formula, space group, case, method, remark, result
Ga vacancy decorated with 3 H near the a-Al2O3/a-InGa3Zn2O8 heterointerface, -, 2.2 Å into the amorphous InGa3Zn2O8 from interface 1, HSE06, one site in one model; shallow levels aren't counted; includes a wider rearrangement of the stack, "stable charge state q at E_F = E_V (amorphous InGa3Zn2O8) 3 e; equilibrium defect charge in the n-type limit, E_F = E_C of amorphous InGa3Zn2O8 0.00 e"
non-crystalline In-Ga oxide of metal composition In:Ga = 2:1, -, "In atom (with a share of the trapped electrons; neighbours O at 2.10, 2.14, 2.16 and 2.32 Å; nearest metal In at 2.79 Å; 2.38 Å from the defect) at interstitial H (charge -1; as a hydroxyl; nearest metals Ga at 2.4 Å, In at 2.4 Å, Ga at 2.4 Å, In at 2.7 Å and Ga at 2.7 Å)", r2SCAN, "such values missed their lab check, which had only other elements; a learned potential made the glass; the structure isn't a minimum in HSE06; metals trap two of the electrons, and in HSE06 such forms are almost never as stable as charge +1", C_Q (e²qQ/h) of ¹¹⁵In 367 MHz; electric field gradient asymmetry parameter 0.40
low-density a-InGaZnO4 (ρ = 4.75 g/cm³), -, "Zn atom (bonded to 4 O; 2.46 Å from the defect) at interstitial H (charge -1; as a hydroxyl; nearest metals Ga at 2.4 Å, Zn at 2.5 Å, In at 2.5 Å, Zn at 3.0 Å and In at 3.0 Å)", LAK on r2SCAN geometries, "such values missed their lab check; a learned potential made the glass; it may ionize in a larger cell; metals trap two of the electrons, and in HSE06 such forms are almost never as stable as charge +1", ⁶⁷Zn quadrupolar coupling constant C_Q 21.4 MHz
anatase (TiO2), -, "point defect As_Ti, with the pure elements as reservoirs", rev-vdW-DF2 with HSE06 band edges, not checked against measurements, defect formation energy at mid-gap 5.50 eV; preferred defect charge q with the electron chemical potential at mid-gap 1 e
bare (001)-oriented monoclinic HfO2 surface, -, "ordered monolayer of the phosphonic acid C12H27O3P (R-PO(OH)2 → RPO3H* + H*, R = dodecyl, H* on a surface anion), 2.53 molecules per nm², 2 per cell", BEEF-vdW on rev-vdW-DF2 geometries, "not checked against measurements; protons moved, so the layer isn't quite the equation's product; includes a rearrangement of the surface", energy change per molecule on reaction of the gas with the uncoated surface (negative if energy is released) -3.57 eV
InAs, F-43m, "substitutional Bi on the As site at the (111) intrinsic stacking fault, charge 0", PBEsol on rescaled r2SCAN geometries (VASP), not checked against measurements, segregation energy at the site closest to the fault plane (negative = bound) -0.007 eV
adsorbate-free Ru (0001) facet, -, "surface Ru atom (bonded to H and 9 Ru, and to C of the adsorbate; 0.1 Å above the adsorbate-free surface's top heavy atom) beside reacted HCOOH (split into CHO2 (on Ru) and H (on Ru)), coverage 0.99 per nm²", RPBE ΔSCF on r2SCAN+rVV10 geometries, other products may be lower, Ru 3d5/2 XPS peak position on a Fermi-referenced binding-energy scale calibrated with one measured line 279.85 eV; Ru 3d5/2 chemical shift referenced to the substrate's own Ru 3d5/2 line -0.15 eV
H-covered Si(100)-p(2×1) with all dimers doubly occupied (one H per dimer Si), -, "surface Si atom (bonded to H and 2 Si, and to Cl of the adsorbate; level with the adsorbate-free surface's top heavy atom) beside reacted SOCl2 (split into ClOS (on Si) and Cl (on Si)), coverage 0.85 per nm²", r2SCAN ΔSCF on r2SCAN+rVV10 geometries, "its lab check passed, but had no case like this; other products may be lower", Si 2p3/2 XPS binding energy referred to the vacuum level of the surface before adsorption and calibrated to a single measured peak 105.02 eV; Si 2p3/2 chemical shift referenced to the substrate's own Si 2p3/2 line 1.17 eV; Si 2p3/2 initial-state shift vs. the substrate line 0.73 eV; core-hole screening contribution to the Si 2p3/2 BE shift relative to the substrate signal 0.44 eV
wurtzite ZnO, P63mc, "Ru on Zn's site, charge +1, spin 5/2, about C3v symmetry, nucleus: Ru with 4 O at 2.04 to 2.05 Å, part of the defect and with the most spin", r2SCAN on HSE06 geometries, not checked against measurements, ¹⁰¹Ru NQCC (eQV_zz/h) 15.1 MHz
Al at the Σ7 (321)[-111] symmetric tilt grain boundary in fcc Rh, -, "substituting for Rh, 3.7 solute atoms per nm²", r2SCAN, the solute changed the boundary's structure, nearest-neighbour Al–Rh spacing (minimum) 2.38 Å; Q_Bader of solute Al 2.12 e; expansion normal to the boundary relative to the clean boundary -0.03 Å
reaction of [Ga(H2O)6]³⁺ with NO2⁻ in water to give [Ga(NO2)(H2O)5]²⁺ and H2O, -, "ligand, in any protonation state: nitrite", PBE0-D3(BJ)/SMD//B3LYP-D4 with 12 explicit outer waters, the same calculation in ωB97M-V/SMD missed its lab check; the method's mean absolute error on like measurements is 2.2 log units, binding constant expressed as log10 K at 25 °C 3.0
defect-free O site near the all-amorphous interface of SiO2 on InGaZnO4, -, "4.2 Å into the amorphous InGaZnO4 from interface 1, total charge +1, reaction: O-H → H on another O, sought towards the channel's middle", HSE06, one path at one site in one model; the reactants have a lower arrangement; not checked against measurements, "forward reaction barrier 0.34 eV; reaction energy, ΔE -0.01 eV"
non-crystalline In-Ga oxide of metal composition In:Ga = 3:1, -, "Ga atom (neighbours O at 1.80, 1.85 and 1.87 Å; H at 1.61 Å; nearest metal In at 3.02 Å; 1.61 Å from the defect) at an O vacancy holding two H (charge 0; as two H on metals; the missing O was bonded to 1 In and 2 Ga; nearest metals Ga at 1.8 Å, In at 2.2 Å, Ga at 2.5 Å, Ga at 2.9 Å and Ga at 3.5 Å)", HSE06 ΔSCF on r2SCAN geometries, not checked against measurements; a learned potential made the glass, ΔBE(Ga 2p) relative to the Ga mean in the defect-free film 0.03 eV
Si0.5Ge0.5(100)(2×1) with two Cl per dimer (one on each atom), -, "etch step (*Ge)SiCl3 + *Ge-Cl → *Ge-*Ge + SiCl4(g), where the two that stay were already bonded before the step (SiCl4 leaving, with a neighbour's Cl; once the site has reacted with 2 HCl), at the Si that starts bonded to Cl at 2.03, Cl at 2.03, Cl at 2.04 and Ge at 2.43 Å, whose 2.43 Å bond breaks, 1.22 nm² cell", HSE06-D3(BJ)//r2SCAN+rVV10 with a ωB97M-V cluster correction, r2SCAN+rVV10 missed its lab check on desorption; a better way to the gas may need less; includes the strain of a crowded layer; may include the relief of strain in an etched pit; one random arrangement of the alloy, desorption energy of the gas-phase product 0.61 eV
"amorphous multicomponent oxide with In, Ga and Zn cations in a mole ratio of 2:3:1", -, "O atom (bonded to 2 In, 1 Ga and 1 Zn; 2.88 Å from the defect) at interstitial H (charge -1; as a hydroxyl; nearest metals Ga at 2.4 Å, In at 2.6 Å, Ga at 2.6 Å, In at 3.0 Å and Zn at 3.1 Å)", HSE06 on r2SCAN geometries, "such values missed their lab check; a learned potential made the glass; metals trap two of the electrons, and in HSE06 such forms are almost never as stable as charge +1", C_Q(¹⁷O) 2.26 MHz
pristine AlN(10-10), -, "surface Al atom (bonded to 3 N, and to Cl of the adsorbate; 0.1 Å above the adsorbate-free surface's top heavy atom) beside reacted HCl (split into Cl (on Al) and H (on N)), coverage 1.08 per nm²", HSE06 ΔSCF on r2SCAN+rVV10 geometries, "its lab check passed, but had no case like this; other products may be lower", Al 2p3/2 chemical shift referenced to the substrate's own Al 2p3/2 line 0.83 eV
surface decomposition of AlHCl* to AlH* + Cl* on the Al termination of Al3Ta(110), -, -, optB88-vdW//rev-vdW-DF2, the same calculation in rev-vdW-DF2 missed its lab check; no saddle was found on the path; the top lies below the separated reactants or products, "barrier along the proposed path, relative to the adsorbed reactant 0.42 eV"
α-cristobalite SiO2(101) with 4.9 Si-CH3 per nm², -, "F atom (in F2N; bonded to N; one of 2 alike) of reacted NF3 (split into CH3F2N (with CH3 from the slab, with no bond to the surface) and F (on Si)), coverage 0.61 per nm²", r2SCAN+rVV10, other products may be lower, r(F-N) 1.41 Å; height relative to the topmost heavy atom of the surface before adsorption 1.5 Å
"yttrium and tantalum co-doped o-Hf0.5Zr0.5O2 (Pbcn), dopant contents 3.12% Y and 3.12% Ta of cation sites", -, "stress-free, one quasi-random Hf15Zr15YTaO64 cell", HSE06 on r2SCAN+rVV10 geometries, not checked against measurements, "energy of the highest filled state with respect to the polar Pca2_1 phase's, with the anions as the alignment reference -0.37 eV; conduction-band-minimum shift from the polar Pca21 phase's value, anion-aligned 0.18 eV"
the gas-phase dissociative electron attachment e⁻ + ZnF(acac) → ZnF⁻ + acac, -, acac: acetylacetonato, ωB97M-V//ωB97X-D3(BJ), not checked against measurements, thermodynamic threshold (T = 0 K) 2.10 eV
gaseous CH2Cl, -, name: chloromethyl radical, ωB97X-D3(BJ), -, C–H distance (center to ligand) 1.079 Å; C–Cl interatomic distance 1.689 Å; Cl-C-H bond angle 118 degrees; H–C–H valence angle 124 degrees
SnNiLa, Pnma, "r2SCAN structure, axes b < c < a", LAK, -, "specific Sharvin conductance, (111) plane 0.323 ×10¹⁵ S/m²"
amorphous Al2O3 surface at a coverage of 7.2 OH per nm², -, "surface Al atom (bonded to 4 O, and to C of the adsorbate; 1.5 Å below the adsorbate-free surface's top heavy atom) beside reacted AlMe3 (split into C2H6Al (on O) and CH3 (on Al)), coverage 0.90 per nm²", HSE06 ΔSCF on r2SCAN+rVV10 geometries, "its lab check passed, but had no case like this; one small patch, and a learned potential made the glass; the surface is metastable, as it has a lower form; other products may be lower", Al 2p3/2 chemical shift referenced to the substrate's own Al 2p3/2 line -0.25 eV
silyl-transfer reaction SiH2I2 + Si2H6 → SiH3SiHI2 + SiH4 in the gas phase, -, -, PW6B95-D3(BJ)//ωB97X-D3(BJ), not checked against measurements, ΔH‡(298 K) relative to separated reactants on the singlet surface 217.0 kJ mol⁻¹